## PaMnSr2S6 (P21/c, #14)
r²SCAN results
volume: 24 Å³ per atom

## Mg23Sc6 (Fm-3m, #225)
r²SCAN results
volume: 23 Å³ per atom